crystal & symmetry & functional & energy relative to the composition-weighted average of BaO and SrO in their P63/mmc forms [meV per atom] \\
\hline
Ba$_2$O$_3$Sr & Cmcm & DFT (LDA) & 14.31 \\